Pt7Mg4Sm23 in P63mc, no. 186
functional: DFT (r2SCAN)
D_calc: 8.38 g cm⁻³
formation energy with respect to competing phases: -3 meV/atom
DOS at E_F: 0.86 per eV per atom

Ti4Cu3CaO12 in Im-3, no. 204
functional: r2SCAN+U
D_calc: 5.04 g cm⁻³
formation energy with respect to competing phases: 1 meV/atom